DFT results

a 4-layer stack of GaSe in AbbA CaaC BccB CbbC stacking, sites lettered from the bottom, anions in capitals / rev-vdW-DF2 with spin-orbit coupling (remark: not checked against measurements) / layer-projected weight of the conduction band minimum (CBM) on layer 1 from the bottom 20 % / layer-projected weight of the conduction band minimum (CBM) on layer 2 from the bottom 28 % / layer-projected weight of the conduction band minimum (CBM) on layer 3 from the bottom 30 % / layer-projected weight of the conduction band minimum (CBM) on layer 4 from the bottom 22 %